Computed values

Calculations on Nb5 Pd1 (space group #123) with r2SCAN meta-GGA (remark: doubtful: two programs disagree under PBEsol) yield a reflectance at 589 nm of 65.18 %, a refractive index at 589 nm of 2.827 and an extinction coefficient at 589 nm of 4.223.